DFT results

optB88-vdW predicts that GeBi2Sb2Te7 [P3m1] (-2.4% biaxial strain in the (0001) plane) has a computed VBM–CBM gap of 0.50 eV.
MACE-MPA-0 (machine-learned potential) gives Hf1 Si4 Ta3 [Pm] a Voigt–Reuss–Hill shear modulus of 96.33 GPa, a Young's modulus E in the Hill approximation of 246.2 GPa, a Poisson's ratio (Hill) of 0.278, a polycrystalline P-wave velocity of 5.306 km s⁻¹, an isotropic aggregate V_S of 2.942 km s⁻¹ and a Debye temperature Θ_D from the average sound velocity of 390.9 K.
LDA predicts that C2 Ge1 Ta1 [P6_3mc] has a calculated density of 8.979 g/cm3, a mean nearest-neighbour distance of 2.008 Å, a lattice parameter a of 3.251 Å, a cell parameter along the c axis of 11.22 Å and an avg. NN distance at the Ge site (4 neighbors) of 1.998 Å.
rev-vdW-DF2 gives Al2 N1 P1 [P-6m2] a cell volume per atom of 20.4 Å^3/atom.
GFN1-xTB (tight binding) predicts that CSi7 [Pm] (-3% uniaxial strain along [100]) has an electronic DOS in a window of about ±0.2 eV centered on the Fermi energy of 0.039 states/eV per atom, a strain energy of 9.908 meV per atom and a tension-positive uniaxial stress of -5.561 GPa.
GGA-PBEsol gives Br1 Mg2 P1 [R3m] ((11-20) biaxial strain, ε = -3%) a cell volume per atom of 26.0 Å^3/atom.
GGA-PBE predicts that Ag7 In1 O4 [C2/m] has an avg. NN distance at the Ag site (2 neighbors) of 2.099 Å.
GFN1-xTB (tight binding) predicts that Ge1 Si3 [P-4m2] has a Voigt–Reuss–Hill shear modulus of 42.95 GPa, a Young's modulus E in the Hill approximation of 109.5 GPa, an elastic stiffness coefficient c11 of 144.6 GPa, an elastic stiffness coefficient c12 of 38.27 GPa, an elastic stiffness coefficient c13 of 60.03 GPa and an elastic stiffness coefficient c33 of 123.3 GPa.